| Crystal | Symmetry | Case | Functional | Energy relative to the unstrained cell [meV/atom] | Mean in-plane stress, positive in tension [GPa] |
|---|---|---|---|---|---|
| Ga₂AlNP₂ | Imm2 | biaxial ε_∥ = -2%, (001) plane | DFT (LDA) | 7.405 | -3.664 |
| rhombohedral BaTiO₃ | R3m | biaxial ε_∥ = +1.6%, (112̄0) plane | TPSS | 4.710 | 4.173 |
| cadmium arsenide CdAs₂ | I4₁22 | biaxial ε_∥ = -1.5%, (110) plane | DFT (PBEsol) | 4.065 | -1.672 |
| CdHgSeTe | R3m | +3% biaxial strain in the (0001) plane | SevenNet-l3i5+D3(BJ) (machine-learned potential) | 12.35 | 2.037 |